HSE06 gives a Ni-for-Zn substitution in zinc-blende ZnS (remark: this method missed its lab check) a maximum stable charge state of 0.00 e and a lowest stable charge state of -1 e. DD-RSH-CAM gives Ta on Al's site in GaAl3P4 in P-43m (an ordered alloy) a maximum stable charge state of 2 e and a lowest stable charge state of 0.00 e. DD-RSH-CAM gives Ce on Al's site in YAl3N4 in Cm (an ordered alloy, on the 2a site with 4 N neighbours at a mean 1.96 Å) (remark: not checked against measurements) a maximum stable charge state of 1 e. HSE06 predicts that a Pt-for-Mg substitution in MgZn$_3$Se$_4$ in P-43m (chemically ordered alloy) has a maximum stable charge state of 1 e. HSE06 predicts that an Er-for-Zn substitution in MgZnO$_2$ in Pmc2$_1$ (chemically ordered alloy) (remark: a further charge may be stable; this method missed its lab check) has a maximum stable charge state of 1 e and a lowest stable charge state of 0.00 e.